Calculated properties

Within evGW0@r²SCAN, Sr3VN3 (No. 63) is found to have a theoretical smallest valence-to-conduction band gap at the same k-point of 1.874 eV.